Computed values

BaGa₂Rh₂ (#139) by DFT-r2SCAN → real part ε_1 of the complex permittivity for 633 nm light -4.4, imaginary part of the dielectric function at 633 nm 19
As₂Ni₈Si (#12) by DFT-r2SCAN → real part ε_1 of the complex permittivity for 633 nm light -4.4, imaginary part of the dielectric function at 633 nm 18
Ca2MgCu3Sn4 (P-4m2) by DFT-r2SCAN → real part ε_1 of the complex permittivity for 633 nm light 1.7, imaginary part of the dielectric function at 633 nm 14
AuBaSn (#44) by DFT-r2SCAN → real part ε_1 of the complex permittivity for 633 nm light 8.9, imaginary part of the dielectric function at 633 nm 20
Ge₂Mg₃PtY₃ (#189) by DFT-r2SCAN → real part ε_1 of the complex permittivity for 633 nm light 2.2, imaginary part of the dielectric function at 633 nm 22
Ti5Mo (P-1) by DFT-r2SCAN → real part ε_1 of the complex permittivity for 633 nm light -1.1, imaginary part of the dielectric function at 633 nm 24
As₃La₈STe₄ (#166) by r2SCAN+rVV10 → real part ε_1 of the complex permittivity for 633 nm light 4.9, imaginary part of the dielectric function at 633 nm 1.8
MnRh₆W (#123) by DFT-r2SCAN → real part ε_1 of the complex permittivity for 633 nm light -0.83, imaginary part of the dielectric function at 633 nm 50
Al₄La₅ (#12) by DFT-r2SCAN → real part ε_1 of the complex permittivity for 633 nm light -4.5, imaginary part of the dielectric function at 633 nm 23
Ga₈Pt₆Zn (#148) by DFT-r2SCAN → real part ε_1 of the complex permittivity for 633 nm light 6.7, imaginary part of the dielectric function at 633 nm 15
AuS₃Se₄Y₈ (#166) by DFT-r2SCAN → real part ε_1 of the complex permittivity for 633 nm light -2.9, imaginary part of the dielectric function at 633 nm 7.9
La₆Se₅ (#12) by r2SCAN+rVV10 → real part ε_1 of the complex permittivity for 633 nm light -2.3, imaginary part of the dielectric function at 633 nm 4.8